- Nb6C3N (R3): DFT-r2SCAN D_calc 7.850 g/cm^3, avg. NN distance rNN 2.156 angstrom, lattice constant a 5.426 angstrom, lattice constant c 15.12 angstrom, average nearest-neighbor distance at the 4-coordinate Nb site 2.198 angstrom
- CdTiBr6 (R-3): DFT-r2SCAN D_calc 4.699 g/cm^3, avg. NN distance rNN 2.552 angstrom, lattice constant a 6.595 angstrom, lattice constant c 18.00 angstrom, average nearest-neighbor distance at the 6-coordinate Ti site 2.518 angstrom
- AgCuZnSnSe4 (C2), atomic ordering with C2 symmetry: DFT-HSE06 D_calc 5.573 g/cm^3, avg. NN distance rNN 2.493 angstrom, lattice constant a 8.334 angstrom, lattice parameter b 11.46 angstrom, lattice constant c 13.23 angstrom, ∠(a, c) of the conventional cell 108.4 degrees
- SmRhP (I41md): DFT-PBEsol D_calc 8.311 g/cm^3, avg. NN distance rNN 2.566 angstrom, lattice constant a 4.041 angstrom, lattice constant c 13.91 angstrom, average nearest-neighbor distance at the 12-coordinate Sm site 3.081 angstrom